First-principles data

| Crystal | Space group | Case | Functional | d_min(B–Si) at the defect (64-atom host supercell, 1 k-point) [angstrom] | net spin magnetic moment [μB] |
|---|---|---|---|---|---|
| diamond cubic Si | Fd-3m | B on Si's site next to Pt on Si's site, charge -1, Cs symmetry | DFT (r2SCAN) | 2.002 | 0 |